Formula & Space group & Theory & D_calc [g/cc] & Energy relative to the most stable decomposition products [meV per atom] & Cohesive energy [eV per atom] \\
\hline
Sn7Ge16MoO48 & P1 & DFT (r2SCAN) & 4.96 & 87 & 4.91 \\